According to r2SCAN on r2SCAN+rVV10 geometries, Ta-doped 2H-MoS2 (P63/mmc) with 3.12% of Mo sites substituted (5.8×10²⁰ cm⁻³) (bulk layered structure, periodically repeated neutral impurities, r2SCAN+rVV10 lattice of the pure host, spin-orbit coupling not included) (remark: not checked against measurements) has a dopant scattering potential for holes (rms matrix element times cell volume, between states 0.57 Å⁻¹ apart and 0.48 eV from the band edge) of 86 eV Å³.

According to LAK on r2SCAN+rVV10 geometries, Zn-substituted γ-InSe (R3m, 6.25% Zn on the In site, 1.1×10²¹ cm⁻³) (bulk layered crystal, periodic neutral dopants, site beside 3 Se and 1 In (lower half of its layer, along z), undoped r2SCAN+rVV10 lattice, site symmetry 3m, no SOC) (remark: not checked against measurements; another form is close in energy, and other methods may prefer it) has a dopant scattering potential for holes (rms matrix element times cell volume, between states 0.37 Å⁻¹ apart and 0.61 eV from the band edge) of 220 eV Å³.

According to TASK on r2SCAN geometries, Si3Ge (P-4m2) doped with beryllium to 7.5×10²⁰ cm⁻³ (6.25% of the germanium sites) (ordered-alloy model without spin-orbit coupling, periodic arrangement of neutral dopant atoms, undoped bulk r2SCAN cell dimensions) (remark: not checked against measurements) has a dopant scattering potential for holes (rms matrix element times cell volume, between states 0.57 Å⁻¹ apart and 0.32 eV from the band edge) of 120 eV Å³.